HSE06 predicts that Na2Tm2US6 (C2/m) (remark: 4f levels left out) has a theoretical least direct gap of 2.86 eV.
HSE06 gives MgNiP2O7 (C2) a theoretical least direct gap of 5.71 eV.
HSE06 predicts that FrRbSO₄ (P3m1) has a theoretical least direct gap of 6.43 eV, a theoretical band gap with spin-orbit coupling of 6.34 eV and a theoretical least direct gap with spin-orbit coupling of 6.39 eV.
HSE06 predicts that ordered RbBr₀.₂Cl₀.₈ (C2/m) has a theoretical least direct gap of 5.86 eV and a theoretical band gap with spin-orbit coupling of 5.77 eV.
HSE06 predicts that CsAgTiO3 (C2/c) has a theoretical least direct gap of 3.27 eV and a theoretical band gap with spin-orbit coupling of 3.25 eV.
r²SCAN+rVV10 gives Cs2TlCl5 (Pnma) a theoretical least direct gap of 2.27 eV and a theoretical band gap with spin-orbit coupling of 2.28 eV.
HSE06 predicts that In2GeIBrCl2 (I4mm) has a theoretical least direct gap of 1.91 eV, a theoretical band gap with spin-orbit coupling of 1.85 eV and a theoretical least direct gap with spin-orbit coupling of 1.85 eV.
HSE06 gives Ca₃C₃Se (P6̄m2) a theoretical least direct gap of 2.77 eV and a theoretical band gap with spin-orbit coupling of 1.90 eV.
HSE06 gives BaAg₂F₈ (I4̄) a theoretical least direct gap of 3.97 eV and a theoretical band gap with spin-orbit coupling of 3.90 eV.
HSE06 predicts that CsBrO₃ (cesium bromate) (R3m) has a theoretical least direct gap of 5.63 eV and a theoretical band gap with spin-orbit coupling of 5.55 eV.
HSE06 gives CsRbNaAs (P6₃mc) a theoretical least direct gap of 0.82 eV and a theoretical band gap with spin-orbit coupling of 0.75 eV.
HSE06 gives PtB₂S₄O₁₆ (P1̄) a theoretical least direct gap of 4.48 eV, a theoretical band gap with spin-orbit coupling of 4.30 eV and a theoretical least direct gap with spin-orbit coupling of 4.30 eV.